DFT results

Crystal & Space group & Functional & Net moment [μB/atom] \\
\hline
As4 O6 & No. 227 & HSE06 & 0.00 \\
In1 Sb2 Se1 & No. 12 & r2SCAN+rVV10 & 0.00 \\
Mg5Tl3 & Cmmm & r2SCAN & 0.00 \\
N3 Sc2 Ti1 & No. 71 & r2SCAN & 0.00 \\